DFT results

Ba₂La₂Mn₄O₁₁ (space group #65)
functional: r2SCAN+U
mh* (∥ a): 0.27 mₑ
hole mass parallel to the c-axis: 4.9 mₑ

Br₂Cl₂Fr₂Pb (space group #139)
functional: r2SCAN+rVV10
hole effective mass mh* in the (001) plane: 0.28 mₑ